KLiTlSb (R3m) by HSE06 → theoretical bandgap energy 0.6 eV